Compound, Symmetry, Case, Theory, Remark, Work function φ [eV]
Ti₂MnIn (110) surface, "P4/mmm, #123", film thickness 6.4 Å, PBEsol, -, 4.5
BaNiO₂, -, "film with its surfaces parallel to the (100) planes, ca. 14 Å thick", optPBE-vdW, -, 3.6
Sr3CaZn2, P4mm, "(110) surface, 5.4 Å film", SOGGA, -, 2.7
TiVAs (100) surface, "P4/nmm, #129", film thickness 8.9 Å, r2SCAN+D3(BJ)+SOC, -, 4.0
Au₃Ag₅ (100) surface, "I4̄m2, #119", film thickness 10.2 Å, HSE06, -, 4.4
Pt5Ag, Cmmm, "(010) surface, 11.8 Å film", vdW-DF-C09, -, 5.8
ScMoO₂ (112̄0) surface, "R3̄m, #166", film thickness 4.5 Å, vdW-DF-cx, "doubtful: a missing or small moment may come from starting with too little spin, or none", 2.6
TaNb₂, -, "film with its surfaces parallel to the (001) planes, approx. thickness 10 Å, V instead of the outermost Nb", SCAN+rVV10, -, 3.7
Nb₂CSb (112̄0) surface, "R3̄m, #166", film thickness 8.2 Å, HSE06, -, 4.0
La5Ag3, P4/mmm, "(110) surface, 10.6 Å film", r2SCAN, -, 2.9
ZrCo2P2, -, "(100) film, about 7 Å thick (on the ordered crystal's own axes)", r2SCAN, doubtful, 4.5
YNi₄Sn₆ (001) surface, "I4̄2m, #121", film thickness 9.3 Å, HSE06, -, 4.6
NiTi (100) surface, "Pnma, #62", film thickness 10.2 Å, HSEsol, -, 3.2
PdAgZn2, Fm-3m, "(110) surface, 4.3 Å film", HSE06, -, 4.1
Ti₄CuSi₄ (010) surface, "C2/m, #12", film thickness 3.6 Å, r2SCAN, -, 4.1
MgNi₂P₂ (100) surface, "I4/mmm, #139", film thickness 11.5 Å, HSE06, -, 4.5
HfTiSi, P4/nmm, "(001) surface, 14.5 Å film", r2SCAN, -, 3.3
Hf₅In₃, -, "film with its surfaces parallel to the (110) planes, film thickness ~11 Å, {100}-oriented with respect to the parent cubic axes, Sn in place of the outermost In", r2SCAN, -, 4.0
WCr, -, "film with its surfaces parallel to the (001) planes, ca. 12 Å thick", r2SCAN, -, 4.3
Pt₃Ag₂ (101) surface, "I4/mmm, #139", film thickness 8.3 Å, HSE06, -, 4.8
Ti₄O₅ (001) surface, "I4/m, #87", film thickness 4.1 Å, r2SCAN, -, 2.3
In₂Al (001) surface, "C2/c, #15", film thickness 11.1 Å, r2SCAN, -, 4.0
Hf₃TaS₂Se₆, "P2/m, #10", "2D form, 1 monolayer", rVV10, -, 5.1
Zr₂NbAu (110) surface, "P4/mmm, #123", film thickness 7.3 Å, HSE03, -, 4.1
InBiO₂, -, "film with its surfaces parallel to the (101̄0) planes, thickness ≈ 9 Å, indices referred to the ordered cell, Sb substituted for the outermost Bi", HISS+SOC, doubtful, 4.3
NaBa2RuO6, Fm-3m, "(110) surface, 8.7 Å film", PBEsol, -, 4.6
LaPTe (010) surface, "Pnma, #62", film thickness 10.1 Å, r2SCAN+D4, -, 4.0
Co2NiAl3, P3m1, "(11-20) surface, 4.0 Å film", r2SCAN, -, 4.3
Y₃PtGa₃Sn₂ (101̄0) surface, "P6̄2m, #189", film thickness 12.5 Å, optB88-vdW, -, 3.5
MoNiCu, P-6m2, "(11-20) surface, 6.1 Å film", LDA, -, 5.4
lithium ozonide (LiO₃), "Imm2, #44", "(100)-oriented surface, film thickness 4.1 Å", HSE06, -, 5.8
HfZrS₂Te₂, -, "neutral Te vacancy defect (next to 2 Hf and 1 Zr) in a sheet, 36 atoms per supercell", PBEsol, -, 4.9